First-principles data

compound; case; method; remark; result
amorphous SiO2 with 4.1 OH per nm²; etch step (*O)3SiF + HBr(g) → (*O)2SiBrF + *OH (HBr breaking the Si-O back bond), at the Si that starts bonded to F at 1.56, O at 1.61, O at 1.62 and O at 1.63 Å, whose 1.63 Å bond breaks, 1.45 nm² cell; HSE06-D3(BJ)//r2SCAN+rVV10 with a CCSD(T) cluster correction; "r2SCAN+rVV10 missed its lab check on barriers; one patch of a glass that a learned potential made; one site of one small amorphous model; the surface is metastable, as it has a lower form"; "ΔE‡ relative to the adsorbed reactants 1.49 eV; E(TS) − E(separated reactants) 0.92 eV; energy barrier for the reverse reaction 1.70 eV"
(2×1)-reconstructed Si(100) with each dimer capped by one NH2 and one H (NH2 groups all on the same side of the row); "reaction C4H9S* → C4H8 + SH* at a full inhibitor layer of butanethiol (bound by BuSH + NH2* → C4H9S* + NH3; 3.4 per nm²), 1.18 nm² cell"; rev-vdW-DF2//r2SCAN+rVV10; r2SCAN+rVV10 missed its lab check on layers' densities and losses; "barrier height 2.39 eV; energy of reaction to the adsorbed products 0.75 eV; energy change of reaction, with the gaseous product released from the surface 1.19 eV; desorption energy of the gaseous by-product 0.44 eV"